We ran HSE06 hybrid DFT on the (10-11) face of μ-phase Ni₆Ta₇ (film 12.5 angstroms in thickness) and found that its N(E) within ~0.2 eV of EF is 0.685 states/eV per atom.

When the (110) face of AuUCsTe₃ [#63] (film 8.4 angstroms in thickness) is calculated with DFT-LDA, the N(E) within ~0.2 eV of EF is 1.492 states/eV per atom, the spin polarization ratio near the Fermi energy is 100 % and the maximum local spin moment is 1.996 Bohr magnetons.

We ran r2SCAN meta-GGA on the (111) face of NiRh₃ [#221] (film 8.6 angstroms in thickness) and found that its N(E) within ~0.2 eV of EF is 1.088 states/eV per atom, its spin polarization ratio near the Fermi energy is -40.94 % and its maximum local spin moment is 1.029 Bohr magnetons.

In experiments on FePd3 (Cu3Au type, Pm-3m), the ordered moment is 2.72 μB (for Fe, ordered state). We ran DFT (PBEsol) on FePd3 [R-3m] and found that its N(E) within ~0.2 eV of EF is 0.982 states/eV per atom, its ⟨vF⟩ is 3.645 10⁵ m/s, its spin polarization ratio near the Fermi energy is -23.93 % and its maximum local spin moment is 3.032 Bohr magnetons.

We ran r2SCAN+SOC on the (100) face of SnPd₅ [#12] (film 4.1 angstroms in thickness) and found that its N(E) within ~0.2 eV of EF is 1.093 states/eV per atom.

When the (110) face of W₃Ta₅ [#123] (film 4.6 angstroms in thickness) is calculated with r2SCAN+SOC (remark: doubtful), the N(E) within ~0.2 eV of EF is 0.885 states/eV per atom.

When the (010) face of In₄Au₅Co [#8] (film 8.8 angstroms in thickness) is calculated with HSE06 hybrid DFT, the N(E) within ~0.2 eV of EF is 0.296 states/eV per atom, the spin polarization ratio near the Fermi energy is -5.41 % and the maximum local spin moment is 2.003 Bohr magnetons.

When the (110) face of ZnCo₂Si [#123] (film 11.4 angstroms in thickness) is calculated with DFT-LDA, the N(E) within ~0.2 eV of EF is 0.715 states/eV per atom.